Within PBEsol, the (010) surface of marcasite-type RuAs2 (space group Pnnm) (15.4 Å film) is found to have an average nearest-neighbour interatomic distance of 2.409 angstrom, a slab thickness d between the centres of the outermost atoms of 14.09 angstrom and a minimum nearest-neighbour distance of 2.307 angstrom.
Within PBE+D3(BJ), a sheet of 3R-niobium(IV) sulfide (space group R3m) (5-layer stack) is found to have an average nearest-neighbour interatomic distance of 2.466 angstrom, a z_max − z_min of the atomic positions of 26.84 angstrom and a mean spacing of neighbouring layers of 5.923 angstrom.
The (11-20) surface of rhombohedral ordered AlAs0.5Sb0.5 (space group R3m) (film thickness 10.4 Å) was studied in LDA, where its average nearest-neighbour interatomic distance equals 2.478 angstrom, its slab thickness d between the centres of the outermost atoms equals 9.131 angstrom and its minimum nearest-neighbour distance equals 2.406 angstrom.
Within PBE, the (10-10) surface of trigonal NiCo2Si6 (space group P-3m1) (film thickness 13.2 Å) is found to have an average nearest-neighbour interatomic distance of 2.293 angstrom, a slab thickness d between the centres of the outermost atoms of 11.96 angstrom and a minimum nearest-neighbour distance of 2.264 angstrom.
Within PBE, the (010) surface of orthorhombic MoWGe2Si2 (space group Amm2) (film thickness 7.0 Å) is found to have an average nearest-neighbour interatomic distance of 2.558 angstrom, a slab thickness d between the centres of the outermost atoms of 5.035 angstrom and a minimum nearest-neighbour distance of 2.515 angstrom.
The (101) surface of tetragonal CuO (copper monoxide) (space group P42/mmc) (film thickness 5.0 Å) was studied in LDA, where its average nearest-neighbour interatomic distance equals 1.817 angstrom, its slab thickness d between the centres of the outermost atoms equals 3.419 angstrom and its minimum nearest-neighbour distance equals 1.794 angstrom.
The (010) surface of Pt2GeSi (space group Pmc21) (6.0 Å film) was studied in PBEsol, where its average nearest-neighbour interatomic distance equals 2.370 angstrom, its slab thickness d between the centres of the outermost atoms equals 4.450 angstrom and its minimum nearest-neighbour distance equals 2.316 angstrom.
Within LDA, the (11-20) surface of PtTe2 (space group P-3m1) (6.1 Å film) is found to have an average nearest-neighbour interatomic distance of 2.590 angstrom, a slab thickness d between the centres of the outermost atoms of 3.877 angstrom and a minimum nearest-neighbour distance of 2.564 angstrom.